Calculated properties

We ran r²SCAN on HfSrSiO5 in #15 and found that its E_f is -3.5 eV per atom. We ran r2SCAN+rVV10 on AlZn2NaSe4 in #166 and found that its E_f is -1.0 eV per atom. When Mn3Co2O8 in #31 is calculated with r²SCAN, the E_f is -1.8 eV per atom. When ZnCdMg3Te5 in #160 is calculated with r²SCAN, the E_f is -0.8 eV per atom. We ran r²SCAN on CrFeSe2 in #164 and found that its E_f is -0.5 eV per atom. When LaAsTe in #11 is calculated with r2SCAN+rVV10, the E_f is -1.5 eV per atom. When BiKO2 in #15 is calculated with r2SCAN+rVV10, the E_f is -1.5 eV per atom. We ran PBE on K3Br3F10 in #65 and found that its E_f is -1.7 eV per atom. When anhydrous cesium alum in #164 is calculated with r²SCAN, the E_f is -2.0 eV per atom. When Ca3Li2 in #166 is calculated with r2SCAN+rVV10, the E_f is 0.0 eV per atom. When Sn7Ni2La3 in #65 is calculated with r²SCAN, the E_f is -0.6 eV per atom. When MgCs2Br4 in #11 is calculated with HSEsol, the E_f is -1.8 eV per atom. When LiNaSe in #62 is calculated with r2SCANh, the E_f is -1.4 eV per atom. We ran HSE06 on BaS2O7 in P1 and found that its E_f is -1.9 eV per atom. When AsBr3Cl4 in #35 is calculated with r2SCAN+D4, the E_f is -0.4 eV per atom. When VCoLa2O6 in #2 is calculated with r2SCAN+U, the E_f is -3.0 eV per atom. We ran rev-vdW-DF2 on C3O3N3Br3 in #42 and found that its E_f is -0.2 eV per atom. We ran r²SCAN on VWO4 in I41md and found that its E_f is -2.4 eV per atom. When Ni2In-type strontium difluoride is calculated with r2SCAN0, the E_f is -4.2 eV per atom. Experimentally, SrF2 (Fm-3m) has a formation enthalpy of -289 kcal/mol, or -4.18 eV/atom (298 K). We ran r²SCAN on Rb2RuBr6 in I4/mmm and found that its E_f is -1.2 eV per atom. When Ru4UThY2 in #121 is calculated with PBE, the E_f is -0.3 eV per atom. When barium calcium tungsten oxide in #12 is calculated with r2SCANh, the E_f is -3.1 eV per atom. We ran r2SCAN+U on Co3SrO6 in #20 and found that its E_f is -1.6 eV per atom. We ran PBE on CuGaCl4 in P-42c and found that its E_f is -0.9 eV per atom.